First-principles data

At the HSE06-D3(BJ)//r2SCAN+rVV10 level, the reaction ZrCl* + F* + HCl(g) → ZrCl2* + HF(g) at a top Zr atom (originally bonded to 6 F) on ($\bar{1}$11) surface of β-ZrF$_4$ (surface area of 1.80 nm² per cell) (remark: not checked against measurements) shows an energy change on ligand uptake of 0.36 eV.
At the ωB97M-V//r2SCAN+rVV10 level, the reaction Al* + F* + C2H6(g) → Al(C2H5)* + HF(g) at the added Al atom (originally bonded to 5 F) on α-AlF$_3$(01$\bar{1}$2) plus one AlF$_3$ unit (surface area of 1.92 nm² per cell) (remark: not checked against measurements) shows an energy change on ligand uptake of 1.85 eV.
According to RPBE//r2SCAN+rVV10, the reaction Hf(CH3)3* + F* + CH4(g) → Hf(CH3)4* + HF(g) at a top Hf atom (originally bonded to 5 F and 1 O) on amorphous HfO$_2$ film surface carrying 6.7 fluorine atoms per nm² (surface area of 1.19 nm² per cell) (remark: not checked against measurements; a state may be metastable; one patch of a glass that a learned potential made; the surface is metastable, as it has a lower form) has an energy change on ligand uptake of 3.40 eV.
At the RPBE//r2SCAN+rVV10 level, the reaction Al(C2H5)2* + F* + Zn(C2H5)2(g) → Al(C2H5)3* + ZnF(C2H5)(g) at a top Al atom (originally bonded to 3 O and 3 F) on fluorinated (0001)-oriented alpha-phase Al$_2$O$_3$, fluorine areal density 15.3×10¹⁴ cm⁻² (surface area of 1.37 nm² per cell) (remark: not checked against measurements) shows an energy change on ligand uptake of 0.55 eV.
At the r2SCAN+rVV10 level, the reaction Zr(NH3)* + NH3(g) → Zr(NH3)2* at a top Zr atom (originally bonded to 6 F) on (100) surface of β-ZrF$_4$ (surface area of 1.54 nm² per cell) (remark: not checked against measurements) shows an energy change on ligand uptake of -1.19 eV.